orthorhombic intermetallic Ba2RhIrSn4 (space group Amm2, #38)
functional: r²SCAN
K_0: 62 GPa

Rb2NaMoF6 (space group Fm-3m)
functional: r2SCAN+U
K_0: 46 GPa

monoclinic CuNb2O6 (space group P21/c)
functional: r²SCAN
K_0: 120 GPa

orthorhombic intermetallic TiCoRhIr (space group Pmmm, #47)
functional: r²SCAN
K_0: 237 GPa